At the r2SCAN+D3(BJ)-ATM level, Bi2VSbO8 (I-4) (at 5 GPa) shows a direction-averaged optical dielectric constant of 5.976, a direction-averaged n(0) of 2.445 and a double refraction (ne − no) of -0.096.

According to DFT (LDA), CaGaAlSe2S2 (P21) ((010) in-plane biaxial strain of -1.6%) has a calculated VBM–CBM gap of 1.04 eV.

According to rSCAN, Y2CoCuC (P4/mmm) (fixed Y2CoPdC cell) has a magnetization M of 0.00 μB per atom.

At the HSE06+BSE level, Y2VSbO8 (I-4m2) shows a binding energy Eb of the lowest-energy direct exciton of 1.966 eV, a lowest dipole-allowed exciton energy of 3.461 eV and a n(589 nm) with excitonic effects of 1.988.